At the B3LYP-D4/C-PCM with 12 explicit outer waters level, the [WO2(C3H2O4)(OH)(H2O)]⁻ anion in water (octahedral, singlet, ligand bound by 2 carboxyl O; ligand, in any protonation state: malonate) shows a dav(W–O_carboxyl) of 2.084 Å, a W–oxo bond length (avg.) of 1.752 Å, a mean W–OH bond distance of 1.899 Å, a mean W–O(H2O) bond length of 2.292 Å, a number of solute–outer water hydrogen bonds with the solute as donor of 3 and a number of HOH···solute hydrogen bonds from the outer waters of 7.
At the B3LYP-D4/C-PCM with 12 explicit outer waters level, [WO2(C6H4NO2)(OH)(H2O)](aq) (octahedral, singlet, ligand bound by 1 carboxyl O and 1 ring N; ligand, in any protonation state: picolinate) shows a dav(W–O_carboxyl) of 2.047 Å, a mean tungsten–ring nitrogen bond length of 2.326 Å, a W–oxo bond length (avg.) of 1.739 Å, a mean W–OH bond distance of 1.903 Å, a mean W–O(H2O) bond length of 2.329 Å and a number of solute–outer water hydrogen bonds with the solute as donor of 3.